double perovskite barium dysprosium niobate, valence-band holes | r²SCAN + spin-orbit coupling | Seebeck coefficient at 900 K (doping 1e+18 per cm³) 860 μV/K | Seebeck coefficient at 900 K (doping 1e+19 per cm³) 662 μV/K | Seebeck coefficient at 900 K (doping 1e+20 per cm³) 463 μV/K | Seebeck coefficient at 900 K (doping 1e+21 per cm³) 266 μV/K
orthorhombic MgPd₂PtO₆ (Cmmm), at a temperature of 300 K | r2SCAN meta-GGA | median free path (heat carriers) 120 nm | median speed (heat carriers) 3.2 km/s | median lifetime (heat carriers) 32 ps